Pd4S in P-42_1c | RPBE | hydrogen adsorption energy calculated with the RPBE functional: -0.38 eV
Ba16O15Cl in Im-3m | r2SCAN0 | theoretical band gap Eg: 0.00 eV